DFT results

HSE06 on r2SCAN geometries gives Bi-substituted SiGe (F-43m, 1.56% Bi occupancy on the Ge site, 3.7×10²⁰ cm⁻³) (ordered alloy, neutral dopants in a periodic supercell, undoped r2SCAN lattice parameters, without SOC) (remark: not checked against measurements) an energy of the conduction valley at L relative to the band edge (undoped host) of 0.427 eV and a change on doping in the energy of the conduction valley at L relative to the band edge of 0.011 eV. TASK on r2SCAN geometries gives N-substituted GaAs (F-43m, 3.12% N occupancy on the As site, 6.9×10²⁰ cm⁻³) (neutral dopants on a regular lattice, r2SCAN cell of the dopant-free crystal, SOC off) (remark: not checked against measurements) an energy of the conduction valley at L relative to the band edge (undoped host) of 0.337 eV and a change on doping in the energy of the conduction valley at L relative to the band edge of 0.639 eV. HSE06 on r2SCAN geometries gives SiGe (F-43m) with N on 6.25% of the Ge sites (1.5×10²¹ cm⁻³) (ordered alloy, periodic array of neutral dopants, at the undoped r2SCAN lattice, site symmetry 3m, no spin-orbit coupling) (remark: not checked against measurements; another form is close in energy, and other methods may prefer it) an energy of the conduction valley at L relative to the band edge (undoped host) of 0.426 eV. TASK on r2SCAN geometries gives Si-substituted GaAs (F-43m, 3.12% Si occupancy on the As site, 6.9×10²⁰ cm⁻³) (neutral dopants on a regular lattice, r2SCAN cell of the dopant-free crystal, SOC off) (remark: not checked against measurements) an energy of the conduction valley at L relative to the band edge (undoped host) of 0.337 eV and a change on doping in the energy of the conduction valley at L relative to the band edge of -0.023 eV.